MgPdF4 (Cmmm, orthorhombic); SevenNet-l3i5 (machine-learned potential) (remark: doubtful: it relaxed to a cell whose proportions differ from the given one's by over 8%); formation energy per atom -2.3 eV/atom
MgAuCu2 (P4/mmm, tetragonal); r²SCAN; unit cell dimension a 3.860 Å; c lattice constant 3.861 Å
(11-20)-oriented CsGaBiH surface (P3m1, trigonal), thickness t = 13.6 Å; r²SCAN; E_vac − E_VBM 3.7 eV
Ca2MgCu4Si3 (C222, orthorhombic), point defect La(Ca), 1 of 6 replaced; DFT-LDA; density of states within about 0.4 eV of the Fermi energy 0.418 states/eV per atom
YPt2In, (010) film, about 9 Å thick (on the ordered crystal's own axes), with Cd for the outermost In; GGA-PBEsol; vacuum work function 4.2 eV
(010)-oriented ZrSb surface (Cmcm, orthorhombic), thickness t = 10.4 Å; HSE (remark: doubtful: it includes the strain energy of another functional's geometry); surface formation energy 1.0 J m⁻²
BeZnTe2 (Cm); r²SCAN; V/N 25 Å³ per atom
Rh5NiAl4 (P4/mmm), (110) surface, 8.4 Å film; r²SCAN; magnetic moment per atom 0.2 μ_B/atom
Ti2Ni, (101) film, about 14 Å thick ({310} on the underlying cubic axes), with Sc for the outermost Ti; vdW-DF3-opt2; vacuum work function 3.1 eV
(110)-oriented SrPtO3 surface (Cmcm, orthorhombic), thickness t = 6.1 Å; r²SCAN; E_vac − E_VBM 4.3 eV
(010)-oriented Y4N2S2Se surface (C2/m, monoclinic), thickness t = 3.8 Å; HISS (remark: doubtful: it includes the strain energy of another functional's geometry); surface formation energy 0.9 J m⁻²
IrSF (P3m1, trigonal), free-standing 2D crystal, layer count 1; HISS; computed minimum vertical band gap 4.143 eV
MgZnSe2 (Pmn21, orthorhombic); SevenNet-0 (machine-learned potential); formation energy per atom -1.0 eV/atom
CuInTe2 (copper indium telluride) (I-42d, tetragonal), point defect Ge(Cu), 1 of 8 replaced; r²SCAN; substitution energy 2.1 eV
Ti8N3O (C2/m), Se substituting for N (site 1 of 2), 1 in 9; r²SCAN; substitution energy 4.0 eV
KSnH (Ama2, orthorhombic); SCAN (remark: doubtful: it includes the strain energy of another functional's geometry); formation energy per atom -0.2 eV/atom